DFT results

* HfMg2GeO6 (R3): AM05 (remark: doubtful: it includes the strain energy of another functional's geometry) energy of mixing from MgGeO3 and MgHfO3 in the R-3 structure 29.87 meV/atom